Computed values

formula  system  method  remark  result
Si0.5Ge0.5(100)-(2×1), with one Cl on each dimer atom  etch step (*Si)SiCl3 + HCl(g) → *SiH + SiCl4(g) (HCl breaking the last Si-Si back bond; once the site has reacted with 2 HCl), at the Si that starts bonded to Cl at 2.04, Cl at 2.04, Cl at 2.04 and Si at 2.38 Å, whose 2.38 Å bond breaks, 1.22 nm² cell  r2SCAN+rVV10  includes the strain of a crowded layer; one random arrangement of the alloy  Si-Cl distance at the transition state (a bond that the reaction forms) 2.90 Å; Si-H distance at the transition state (a bond that the reaction forms) 2.01 Å; Cl-H distance at the transition state (a bond that the reaction breaks) 1.67 Å; Si-Si distance at the transition state (a bond that the reaction breaks) 2.95 Å; lower bound on the transition state's imaginary frequency 842 cm-1
a-SiO₂ with 4.1 F/nm²  etch step (*O)3SiF + Cl(g) → (*O)2SiClF + *O• (Cl• breaking the Si-O back bond, from the Si side), at a site where one Si atom starts bonded to F at 1.56, O at 1.61, O at 1.62, O at 1.63 Å, 1.45 nm² cell  r2SCAN+rVV10  one patch of a glass that a learned potential made; one site of one small amorphous model; the surface is metastable, as it has a lower form  Si-Cl distance at the transition state (a bond that the reaction forms) 2.13 Å; Si-O distance at the transition state (a bond that the reaction breaks) 2.10 Å; lower bound on the transition state's imaginary frequency 97 cm-1